Simulation summary

r2SCAN+rVV10 predicts that the reaction O-[C3H9Si]* + RuCpEt(CO)2 → O-Ru(C5H5)(CO)2* + [C3H9Si]Et (RuCpEt(CO)2 = dicarbonyl(cyclopentadienyl)(ethyl)ruthenium) at a full inhibitor layer of (dimethylamino)trimethylsilane (bound by SiMe3(NMe2) + H* → SiC3H9* + C2H7N; 0.7 per nm²) on methylated amorphous SiO2 (a model of SiOCH), with 2.8 Si-CH3 and 1.4 OH per nm² (1.45 nm² cell) (remark: not checked against measurements; a higher saddle may lie on the way; a spectator ligand has slipped on or left its metal; one patch of a glass that a learned potential made; the slab may have a lower form) has a transition-state energy relative to the separated reactants of 3.03 eV and an E_TS − E_IS, with the adsorbed state as initial state (IS) of 3.65 eV. r2SCAN ΔSCF gives the hydrogen–indium complex (H_i–In_Hf) in baddeleyite-type HfO2 (charge 0, atom: O with 1 H at 0.98 Å, 2 Hf at 2.16 to 2.25 Å and 1 In at 2.22 Å, 1.0 Å from the defect) (remark: such values missed their lab check) a ΔE_B(O 1s) relative to the same site in the perfect lattice of 2.19 eV, an O 1s core-level binding energy shift relative to the average over O sites in the perfect crystal of 1.95 eV, an O 1s BE shift due to initial-state effects, relative to the same lattice site in the pristine bulk of 1.55 eV and a final-state term of the O 1s CLS (referenced to the equivalent site in the defect-free bulk) of 0.64 eV. DFT (LDA) gives polar orthorhombic (Pca21) Hf0.5Zr0.5O2 with Ti on 6.25% of the cation sites (stress-free, one quasi-random Hf15Zr15Ti2O64 cell, single domain, axis 1 the long one and 3 along the polarization as counted from fluorite) (remark: not checked against measurements) a piezoelectric strain coefficient d33 of -2.9 pm/V, a piezoelectric strain coefficient d31 of -2.2 pm/V, a piezoelectric strain coefficient d32 of -2.4 pm/V, a piezoelectric strain coefficient d15 of -3.0 pm/V, a piezoelectric strain coefficient d24 of 9.0 pm/V and a d33,f of a substrate-clamped film along the c axis of -4.41 pm/V. DFT-HSE06 predicts that Al on Hf's site in HfSiO4 (space group I41/amd) (remark: the host's gap may be too narrow; not checked against measurements) has an E(+1/-1) - E_VBM of 1.00 eV and an E_CBM - E(+1/-1) of 6.21 eV. ωB97X-D3(BJ) gives the reactant complex of the gas-phase abstraction Ru(Me-amd)2(CO)2 + H → Ru(CH3NC(CH3)NCH2)(Me-amd)(CO)2 + H2 (doublet; Me-amd: N,N'-dimethylacetamidinate) a scissile C–H bond distance of 1.10 Å, a C-H MBO (bond broken on reaction) of 0.94, a H–H distance (bond formed in the reaction) of 3.55 Å and a H–H Mayer bond order (bond formed in the reaction) of 0.00. rev-vdW-DF2 predicts that the reaction AlBr* → Al* + Br* on Mo(111) (remark: this method missed its lab check) has an activation barrier relative to the adsorbed reactant of 0.07 eV and a transition-state energy relative to the gas-phase reactant of -3.57 eV. DFT-PBEsol predicts that perovskite-type SrTiO3 in which barium replaces 3 of the strontium atoms in 4 formula units (lowest arrangement found, (001) film clamped to the lattice of LaNiO3, space group P4mm, pseudocubic axes a ≤ b) (remark: not checked against measurements; for one orientation of the dopants; the cell is polar, so this may be a frozen ferroelectric's response; omits the quantum motion that keeps real SrTiO3 non-polar; includes local shifts around the defects) has a polarization P from ionic displacements and formal charges of 46.9 μC cm⁻². r2SCAN ΔSCF on HSE06 geometries predicts that an O atom (bonded to 1 H at 0.97 Å and 2 Al at 1.83 to 1.91 Å; bonded to the added H; 2.6 Å into the amorphous Al2O3 from the interface) at an O vacancy with added 2 H (charge +2; 1.2 Å into the amorphous Al2O3 from the interface) in a stack of a-Al2O3/a-InGaZn4O7 stack (remark: atoms' shifts narrowly missed their lab check; one small model of the interface; includes a wider rearrangement of the stack) has an O 1s core-level shift relative to the same atom in the defect-free structure of 2.43 eV. rev-vdW-DF2 predicts that CH2C(O)CHCC adsorbed on Si-terminated CoSi2(111) has a net QTAIM charge on the adsorbate of -2.69 e, a ΔΦ (after minus before adsorption) at one adsorbate per 1.12 nm² of -0.51 eV and a largest harmonic frequency of the adsorbed species of 3103 cm-1. HISS predicts that interstitial H in amorphous In-Ga-Zn oxide (In:Ga:Zn = 2:1:2) (161-atom sample no. 6, Fermi level at the conduction band minimum, against ½H2) (remark: a learned potential made the glass; the activation energy is too high, to judge by measurements) has an E_f + E_m (lowest formation energy, long-range migration barrier), q = +1 of 0.71 eV. LAK on r2SCAN geometries predicts that an O atom (bonded to 1 In and 3 Zn; 2.74 Å from the defect) at an O vacancy (charge 0; the missing O was bonded to 1 In and 3 Zn; nearest metals Zn at 1.6 Å, Zn at 1.8 Å, In at 1.9 Å, Zn at 3.1 Å and Zn at 3.2 Å) in In-Zn-O in the amorphous phase (In:Zn at. ratio 1:3) (remark: such values missed their lab check; a learned potential made the glass; it may ionize in a larger cell) has a ¹⁷O NMR quadrupolar coupling parameter C_Q of -1.95 MHz. DFT-r2SCAN gives the fcc Cu(001) / Ru-terminated CsCl-type RuAl(001) junction (listed from the bottom up, matched at 13:10 surface cells, strained by up to 1.7%, each crystal's close-packed rows turned from the last one's by 15°) (remark: an idealized interface; a layer is distorted or partly rebuilt; a lower structure may exist) an interlayer spacing between the lower Cu and the upper RuAl of 1.94 Å, a nearest-neighbor Cu-Al separation between the lower Cu and the upper RuAl of 2.47 Å and a nearest-neighbor Cu-Ru separation between the lower Cu and the upper RuAl of 2.44 Å. r2SCAN+rVV10 gives a free-standing (101) film of 8 cation layers cut from polar orthorhombic (Pca21) ZrO2 (polar axis c, with 4 H2O taken up on each face and 1 × (H⁺ taken off on the positive face and H⁺ added on the negative face) per 37 Å² cell) (remark: not checked against measurements) a tensile surface stress along the 5.06 Å in-plane lattice vector (compression negative) of -0.05 N/m, a surface stress in the in-plane direction orthogonal to the 5.06 Å edge of the surface cell (positive values tensile) of 0.20 N/m and a magnitude of the surface shear stress along the 5.06 Å cell edge of 0.46 N/m. rev-vdW-DF2 predicts that N2 adsorbed on the bare (0001) facet of Co (coverage 1.19 per nm², intact) has a closest bonding distance of adsorbate N to surface Co of 1.81 Å. HSE06 on r2SCAN+rVV10 geometries gives rock-salt AlN co-doped with 16.7 at.% Zn and 16.7 at.% Si (cation basis) (stress-free, one quasi-random Al32Zn8Si8N48 cell) (remark: this method missed its lab check) a computed band gap (counting any defect levels) of 4.25 eV. DFT-PBEsol gives perovskite-type CaTiO3 in which hafnium replaces 1 of the titanium atoms in 8 formula units (stress-free, space group P1, pseudocubic axes a ≤ b ≤ c) (remark: not checked against measurements; functionals disagree on how polar it is; includes local shifts around the defects) a mean Ti polar displacement along the a axis of 0.001 Å, a mean Ti polar displacement along the b axis of 0.046 Å and an average polar displacement of Ti along c of 0.049 Å. detailed balance with unit sticking on optB88-vdW//rev-vdW-DF2 predicts that CH3OH(ads) on Ni(111) (remark: the same calculation in rev-vdW-DF2 missed its lab check on binding energies) has a log10(k_des/s⁻¹) at 200 °C of 9.8, a log10(k_des/s⁻¹) at 300 °C of 10.8 and a log10(k_des/s⁻¹) at 400 °C of 11.5. DFT-HSE06 gives beta-ZrSi (space group Cmcm) (remark: not checked against measurements) a ballistic conductance per unit area across the (111) plane of 0.305 ×10¹⁵ S/m² and an average Sharvin conductance per unit area over all plane orientations of 0.314 ×10¹⁵ S/m². rev-vdW-DF2 gives Ga in place of one Mo atom 1.7 Å below the Si-terminated hexagonal MoSi2(10-11) surface (Ga relaxes off the site) (remark: this method missed its lab check on pure metals) a ΔE for host + GaH3(g) → host with Ga in place of one Mo + 3/2 H2(g) + Mo(s) of 0.05 eV and an energy of the impurity at this site relative to the same kind of site 4.6 Å deep (negative means more stable here) of -2.30 eV. rev-vdW-DF2 predicts that HfNBr adsorbed on the Hf/N-terminated HfN(100) surface has a net QTAIM charge on the adsorbate of -0.87 e, a ΔΦ (after minus before adsorption) at one adsorbate per 1.03 nm² of 1.02 eV and a largest harmonic frequency of the adsorbed species of 724 cm-1. ωB97M-V//ωB97X-D3(BJ) predicts that the gas-phase dissociation Pd(OH)2⁺ → Pd(OH) + OH⁺ (remark: not checked against measurements) has an E_diss at 0 K of 5.62 eV. B2GP-PLYP-D3(BJ)//ωB97X-D3(BJ) predicts that the gas-phase dissociative electron attachment e⁻ + BF3(OMe2) → BF2(OMe2) + F⁻ (remark: not checked against measurements) has a thermochemical onset at 0 K of 4.01 eV. ωB97M-V//ωB97X-D3(BJ) gives gaseous In(C5Me5)Me (name: methyl(pentamethylcyclopentadienyl)indium) (remark: not checked against measurements) a vertical IE of 6.05 eV, a first adiabatic ionization energy of 5.37 eV and a vertical first electron affinity of 0.96 eV. B3LYP-D4/C-PCM predicts that the second transition state in the aqueous cleavage of the In-O bond of In(OH)2(H2O)-OSn(OH)3 (a cluster model of an oxide of In, Ga, Zn or Sn, such as IGZO or ITO) by HF (3 further explicit waters, etchant at 1 mol/L, a path on which the metal first binds the new group; at this point: In-O breaks) has an In-O bond distance (bond to the leaving group) of 2.935 Å and a magnitude of the unstable-mode frequency of 106 cm-1.